Calculated properties

Compound, Symmetry, Case, Method, H-S bond distance at the defect site [Å]
2H-WS2, P63/mmc, "vacancy of W next to interstitial H, 2H polytype, at the measured lattice, charge 0, Cs symmetry", DFT (PBEsol), 1.376